Co3GeAl2 (P4/mmm, no. 123) was studied in MACE-MPA-0 (machine-learned potential), where its volume equals 11.7 Å³ per atom.
Ti2NbMoAl4 (Pmmm, no. 47) was studied in r2SCAN, where its volume equals 15.9 Å³ per atom.
MnCo2Al (Fm-3m) was studied in LDA, where its volume equals 10.7 Å³ per atom.
TaNb (P2_1/m, no. 11) was studied in PET-OMat-S (machine-learned potential), where its volume equals 18.3 Å³ per atom.